Calculated properties

## wurtzite aluminum nitride [P63mc], complex of substitutional germanium on the aluminum site and substitutional zinc on the aluminum site, charge -1, spin 1/2, about C1 symmetry, nucleus: N with 3 Al at 1.87 to 1.89 Å and 1 Ge at 2.00 Å, 2.0 Å from the atom with the most spin
DD-PBE0 on HSE06 geometries results
remark: this charge is never the stable one
isotropic part of the nitrogen-14 hyperfine tensor: 72.1 MHz
dipolar hyperfine coupling T of ¹⁴N (A∥ = A_iso + 2T): 5.37 MHz
quadrupolar coupling constant CQ for nitrogen-14: 1.42 MHz
local spin population from Voronoi analysis: 0.129 electrons